Tl2AgScCl6 (R-3); r2SCAN+rVV10 shifted to the HSE06 gap; direct-transition absorption onset at α = 1 × 10⁴ cm⁻¹ 4.66 eV; theoretical absorption onset energy minus bandgap 0.09 eV; direct-transition absorption onset at α = 10 × 10⁴ cm⁻¹ 4.80 eV; coefficient of direct absorption for 589 nm light 0.00 per μm; ideal solar cell efficiency for a 0.5 μm thick absorber with direct absorption only 0.0 %
ScZrCu (I4mm, tetragonal); r2SCAN; partial DOS of Sc 3d states at EF per eV and Sc atom 1.00; partial DOS of Zr 4d states at EF per eV and Zr atom 1.51; partial DOS of Cu 3d states at EF per eV and Cu atom 0.14
La2Pd2SbAs (P-6m2); r2SCAN; shear modulus G 34.9 GPa; elastic modulus (E) 92.7 GPa; Poisson ratio (ν) 0.33; D_calc 7.91 g cm⁻³; K 86.3 GPa; universal anisotropy 0.20
Y2RuRh (P4/mmm, tetragonal); r2SCAN; distance between the nearest yttrium and ruthenium atoms 2.93 Å; distance between the nearest yttrium and rhodium atoms 2.96 Å
YAgO2 (P63/mmc, hexagonal); r2SCAN+SOC; spin splitting ΔEVB 0.00 meV; k-linear spin-splitting coefficient of the valence band 0.00 eV Å; spin-splitting energy ΔE (CB) 0.00 meV; spin-splitting parameter α of the conduction band 0.00 eV Å
Sn2BiAs (R-3m); r2SCAN+rVV10; tin 5s occupation number per atom 1.6; band center ε_5s − EF of occupied Sn states -6.79 eV; tin 5p occupation number per atom 2.2; bismuth 6s occupation number per atom 1.8; band center ε_6s − EF of occupied Bi states -10.85 eV; bismuth 6p occupation number per atom 3.2
YAuSe2 (Ama2, orthorhombic); r2SCAN shifted to the HSE06 gap; long-wavelength limit of the optical refractive index n∞ 3.34; optical dielectric constant 11.1; n(589 nm) 3.97; optical birefringence (λ → ∞) 0.473; Δn at 589 nm 0.973; direct-transition absorption onset at α = 1 × 10⁴ cm⁻¹ 1.70 eV
CsTlHg2Se4 (I222, orthorhombic); HSE06; theoretical band-gap energy 2.04 eV
FeSb3(PO4)6 (R3, rhombohedral); r2SCAN+U; Pugh ratio (K/G) 1.45; speed of sound (longitudinal) 6.05 km/s; shear-wave speed cs 3.63 km/s; Debye-averaged speed of sound 4.01 km/s; Debye temperature TD 507 K; κ_min 1.3 W m⁻¹ K⁻¹
C7H7BrO (P21); r2SCAN+rVV10; me* along b 1.1 m0; conduction-band effective mass along the [10−1] axis 1.7 m0; electron mass in a direction 25° away from the perpendicular to the b–c plane 3.1 m0
Na2OsCdH6 (P-3m1, trigonal), 189Os Mössbauer parameters; r2SCAN; Os Mössbauer isomer shift with respect to the ¹⁸⁹Ir source 0.50 mm/s
V3PdCu (I4mm); r2SCAN; log-log slope of magnetic moment versus volume 4.18; K 159 GPa
Sr2ZnGe3 (P63/mmc); r2SCAN; distance between the nearest zinc and germanium atoms 2.46 Å; shortest Ge–Ge bond length 2.64 Å; distance between the nearest strontium and germanium atoms 3.18 Å
KPbYCl6 (P-31c, trigonal); r2SCAN+SOC; spin splitting ΔEVB 0.00 meV; k-linear spin-splitting coefficient of the valence band 0.00 eV Å; spin-splitting energy ΔE (CB) 0.00 meV; spin-splitting parameter α of the conduction band 0.00 eV Å
CaMgO2 (Pmmn, orthorhombic); r2SCAN; zz component of the Ca electric-field-gradient tensor in its principal axis system 2.32 ×10²¹ V/m²; electric field gradient asymmetry η at the calcium nucleus 0.37; size of the Ca NMR quadrupolar coupling CQ 2.29 MHz; highest Ca NQR frequency 0.483 MHz; zz component of the Mg electric-field-gradient tensor in its principal axis system 1.56 ×10²¹ V/m²; electric field gradient asymmetry η at the magnesium nucleus 0.49
Ca3AuIn3Si2 (P-62m, hexagonal); r2SCAN (remark: metallic, and in good metals electrons carry most of the heat); Pugh ratio (K/G) 1.40; speed of sound (longitudinal) 4.57 km/s; shear-wave speed cs 2.76 km/s; Debye-averaged speed of sound 3.06 km/s; Debye temperature TD 320 K; κ_min 0.69 W m⁻¹ K⁻¹
CaAgSn (Imm2, orthorhombic); r2SCAN; ΔEf -0.57 eV/atom
Ba2Pd6BSb (R-3m, rhombohedral); r2SCAN; plasma frequency ωp 2.48 eV; rms Fermi velocity ⟨v_F²⟩^(1/2) 3.40 ×10⁵ m/s; product of electrical resistivity ρ and carrier mean free path λ 29.7 ×10⁻¹⁶ Ω m²; ħω_p,min 2.41 eV; highest plasma frequency ωp in any direction 2.62 eV; ρλ product along the best axis 26.9 ×10⁻¹⁶ Ω m²
VCl3·6H2O (P21/c); r2SCAN+U+rVV10; μ_V 1.55 μB
CaPt2Bi2 (P21/m, monoclinic); HSE06; theoretical fundamental gap including spin–orbit effects 0.00 eV
SnBrCl (Pnma, orthorhombic); r2SCAN+rVV10; average Bader charge of Sn 1.27 e; average Bader charge of Br -0.59 e; average Bader charge of Cl -0.68 e
RbMnSb (P4/nmm, tetragonal); r2SCAN+rVV10; energy above hull (E_hull) 0.0 meV atom⁻¹; E_coh 2.89 eV/atom; D_calc 4.68 g cm⁻³; energy of formation including the spin-orbit interaction -0.522 eV/atom
C14H12N2S4 (P21/c); r2SCAN+rVV10; energy offset between the first and second valence bands 0.00 eV
NiRuIr (Ama2, orthorhombic); r2SCAN; D(EF) 1.22 per eV per atom